| formula | space group | method | result |
|---|---|---|---|
| B$_{3}$N$_{3}$Cl$_{6}$ | R3, No. 146 | r2SCAN+rVV10 shifted to the HSE06 gap | refractive index at 589 nm (across c) 1.85; refractive index at 589 nm (along c) 1.58 |
| Mg$_{2}$Cs$_{2}$Po$_{3}$ | C2/m, No. 12 | r2SCAN+rVV10 shifted to the HSE06 gap | refractive index at 589 nm (along b) 2.53; refractive index at 589 nm (nearly perpendicular to the ab plane) 2.54; refractive index at 589 nm (at 8° from a) 2.61 |
| Sr$_{3}$OTe$_{2}$ | C2/c, No. 15 | r2SCAN+rVV10 shifted to the HSE06 gap | refractive index at 589 nm (along b) 2.31; refractive index at 589 nm (at 26° from a) 2.35; refractive index at 589 nm (at 29° from c) 2.37 |
| barium calcium neptunium oxide Ba$_{3}$CaNp$_{2}$O$_{9}$ | C2/m, No. 12 | r2SCAN shifted to the HSE06 gap | refractive index at 589 nm (at 15° from a) 2.02; refractive index at 589 nm (along b) 2.03; refractive index at 589 nm (at 15° from c) 2.04 |